DFT results

compound	symmetry	system	method	remark	result
aqueous wet-etch step in which HF breaks the Si-Cl bond of SiH(SiH3)2-Cl (a cluster model for silicon previously etched with a halogen)	-	3 additional explicit water molecules, 1 M etchant, associative mechanism	ωB97M-V/C-PCM//B3LYP-D4	this method missed its lab check; in ωB97M-V/SMD it lies below a neighboring minimum, so is no barrier from that side	ΔG(separated reactants → TS2) at 25 °C (H transfer) 7.4 kJ mol⁻¹
SiC	F-43m	substitutional Mg on the Si site at the Si core of a Lomer dislocation, Burgers vector 1/2⟨110⟩, line along ⟨110⟩, glide plane (001), core structure: 5/7 ring, one defect per 12.3 Å of line	HSE06 on r2SCAN geometries	the same calculation in r2SCAN missed its lab check in Si; the crystal between the cell's cores is strongly sheared	dislocation binding energy of the defect with charge -1, positive if attractive 1.95 eV; dislocation binding energy of the defect with charge 0, positive if attractive 2.06 eV; dislocation binding energy of the defect with charge -2, positive if attractive 1.71 eV
tetragonal SrTiO3	I4/mcm	Ru on Ti's site, charge +2, spin 1, about C1 symmetry, nucleus: Ru with 6 O at 1.86 to 1.97 Å, part of the defect and with the most spin	DD-PBE0 on HSE06 geometries	some of the distortion may be the host's own	atomic spin population (Voronoi partitioning) 1.258 electrons
rock-salt MgO	-	complex formed by a sodium dopant on a magnesium site and a titanium dopant on a magnesium site (NaMg–TiMg), charge -1, spin 1, about C2v symmetry, nucleus: O with 5 Mg at 2.03 to 2.10 Å and 1 Ti at 2.20 Å, 2.2 Å from the atom with the most spin, mean of 2 alike	HSE06	-	a_iso(¹⁷O) 1.23 MHz; anisotropic ¹⁷O hyperfine coupling constant b (A∥ = a + 2b) 1.71 MHz; ¹⁷O quadrupole coupling constant -0.24 MHz; asymmetry parameter of the electric-field-gradient (EFG) tensor 0.09; atomic spin population (Voronoi partitioning) 0.056 electrons; atomic p spin population ρ_p (PAW sphere) 0.015 electrons
ZrC	Fm-3m	chromium impurity atoms dissolved, rich limits from the elemental reference phases or the onset of spontaneous vacancy formation, neglecting secondary compound phases	PBEsol on r2SCAN geometries	the same calculation in r2SCAN missed its lab check; this route is in doubt	Q (V_Zr mechanism, equilibrium, Zr-rich, from the most stable site) 11.02 eV; equilibrium activation energy for diffusion by the Zr vacancy mechanism, relative to its most stable site (C-rich limit) 10.05 eV
baddeleyite (ZrO2)	-	zirconium self-interstitial (Zr_i), total magnetic moment 0 μB for q = +2 and 1 μB for q = +1	r²SCAN	a lower electronic state was found; such barriers missed their lab check, and real ones can be far lower	Marcus barrier for electron capture in charge state +2 0.02 eV
zeta-Nb2O5	-	tungsten dopant on a niobium site (WNb)	HSE06	spin-orbit coupling matters here, and is left out; less sure for a partly filled d or f shell; a lower state may be missing; a charge may not be stable; the host's gap is unsure	charge-state transition level (0/−) under the CBM 0.02 eV
Ru(0001) surface with a 1/4 ML p(2×2) oxygen adlayer in hcp hollow sites	-	F atom (bonded to S, and to Ru of the surface; one of 2 alike) of intact adsorbed SF4, surface concentration Γ = 0.99 nm⁻²	RPBE ΔSCF on r2SCAN+rVV10 geometries	not checked against measurements; at best metastable, as a reacted form is lower; a bond of the surface opens	ΔE_B(F 1s) + Φ(adsorbate-free surface), relative to gaseous SF4 F bonded to S at 1.66 Å -3.77 eV
reaction Hf(NH2)CpCl* → HfCp(NH)Cl* + H* on Hf/N-terminated HfN(100)	-	-	harmonic transition-state theory on r2SCAN+rVV10//rev-vdW-DF2	the same calculation in rev-vdW-DF2 missed its lab check on barriers; the barrier may be too low, as DFT didn't follow the whole path	log₁₀ of the forward rate constant k_f (s⁻¹) at 200 °C 4.1; log₁₀ of the forward rate constant k_f (s⁻¹) at 300 °C 5.7; log₁₀ of the forward rate constant k_f (s⁻¹) at 400 °C 6.8; log10 of the site-normalized backward rate constant in s⁻¹ at unit coverages, 300 °C -0.6
amorphous Ga-Zn oxide (Ga:Zn = 2:1)	-	O atom (bonded to 2 Ga and 1 Zn; 3.87 Å from the defect) at an O vacancy with one H 4.1 Å away (charge -1; as H on metal; the missing O was bonded to 2 Ga and 1 Zn; the metals nearest to the vacant site are Zn at 1.3 Å, Ga at 1.4 Å, Ga at 2.5 Å, Ga at 3.3 Å and Ga at 3.7 Å)	r²SCAN	not checked against measurements; a learned potential made the glass; metals trap two of the electrons; includes a lasting rearrangement of the glass; without the cell's charged background, about 0.2 eV higher per unit of positive charge; with the core hole its sign may differ	O 1s binding energy shift in the initial-state approximation, relative to the O mean in the pristine film -0.02 eV; defect-induced initial-state shift in the O 1s binding energy of the same atom 0.26 eV
ZnInGaO4	R3m	Al on In's site, ordered model, neutral, 1e20 defects/cm³, 300 K, relaxation-time approximation	HSE06 (partly with r2SCAN force constants) + T-matrix and Boltzmann transport	the same calculation in r2SCAN missed its lab check; the real, disordered material conducts heat much less well	phonon MFP at 50% thermal conductivity accumulation 160 nm
alpha-quartz SiO2	-	complex formed by an arsenic dopant on a silicon site and a zirconium dopant on a silicon site (AsSi–ZrSi), total magnetic moment 1 μB for q = 0 and 0 μB for q = -1	HISS	one charge is never the lowest (negative U)	mass-weighted lattice relaxation ΔQ between the 0 and -1 charge states 6.21 amu^½ Å; largest atomic displacement between the 0 and -1 charge states 0.33 angstrom
transition state of the gas-phase silylation Cu(hfac)(cod) + SiH4 → Cu(SiH3)(cod) + Hhfac	-	singlet path; Hhfac: hexafluoroacetylacetone (enol), cod: 1,5-cyclooctadiene, hfac: hexafluoroacetylacetonate	ωB97X-D3(BJ)	-	d(Cu–O) of the breaking bond 2.09 angstrom; MBO(Cu–O) for the breaking bond 0.36; d(H–Si) of the breaking bond 1.98 angstrom; MBO(H–Si) for the breaking bond 0.21; distance between the Cu and Si atoms of the bond being made 2.34 angstrom; Mayer bond order between the bond-forming Cu and Si atoms 0.81
CoSi	P213	free-standing 0.76 nm thick (111) film, 12 atomic layers, unlike faces with the top one Co-terminated and cut 0.71 Å above the next Si layer, with 3 O atoms/nm² adsorbed in an ordered layer on the top face, 300 K, current along [10-1]	r²SCAN	not checked against measurements; magnetic here, unlike the bulk, perhaps spuriously; functionals differ widely on its moments; very sensitive to the Fermi level	width-normalized ballistic conductance 0.944 G₀/nm; ballistic conductance per unit cross-sectional area 0.0963 ×10¹⁵ S/m²; ballistic G/A as a fraction of the bulk value 1.46; conductivity normalised by its bulk value at the same constant τ 1.69; G↑/(G↑ + G↓) in the ballistic limit (↑ = majority spin) 98 %; ballistic conductance ratio G/G_clean (same crystallographic direction) 0.526
cubic diamond (C)	-	complex formed by a substitutional boron atom and a substitutional nitrogen atom (BC–NC), charge state -1, Cs symmetry	RPBE at r2SCAN's lattice	-	average distance between the defect N atom and 2 neighboring C atoms 1.455 angstrom; d(B–N) at the defect 1.519 angstrom
reaction Pt(CH3)3(Cp)* → Pt(cyclo[CCHCHCHCH])(CH3)3* + H* on Si-terminated PtSi(011) (axes b < a < c) precovered with 2.5 H per nm²	-	periodic surface cell of 1.58 square nanometres	r2SCAN+rVV10//rev-vdW-DF2	the same calculation in rev-vdW-DF2 missed its lab check on clean surfaces' barriers; any barrier to entering the layer is left out	transition-state energy relative to the gas-phase reactant -0.43 eV